Calculated properties

We ran DFT (r2SCAN) on KCuTe2 in No. 14 and found that its magnetization M is 0.00 μ_B/atom.
When Hg2Cd in No. 139 is calculated with DFT (r2SCAN), the magnetization M is 0.00 μ_B/atom.
When Ag2HgSiTeS3 in Cm is calculated with HSE06+D3, the magnetization M is 0.00 μ_B/atom.
When TcFe4Al in No. 2 is calculated with DFT (r2SCAN), the magnetization M is 1.65 μ_B/atom.
We ran r2SCAN+rVV10 on Sr3SiCl2 in No. 71 and found that its magnetization M is 0.00 μ_B/atom.
We ran DFT (r2SCAN) on Nb4AgC2 in Cmcm and found that its magnetization M is 0.00 μ_B/atom.
We ran hybrid DFT (HSE06) on β-NaFeO2-type MgSnN2 and found that its magnetization M is 0.00 μ_B/atom.
We ran r2SCAN+rVV10 on LiGa5 in No. 191 and found that its magnetization M is 0.00 μ_B/atom.
When Ru2IrB2 in No. 127 is calculated with DFT (r2SCAN), the magnetization M is 0.00 μ_B/atom.
When Y2Ni2In in No. 65 is calculated with r2SCAN+rVV10, the magnetization M is 0.00 μ_B/atom.
When PbTiTeO6 in No. 163 is calculated with DFT (r2SCAN), the magnetization M is 0.00 μ_B/atom.
We ran DFT (r2SCAN) on Cu11Ag9 in No. 8 and found that its magnetization M is 0.00 μ_B/atom.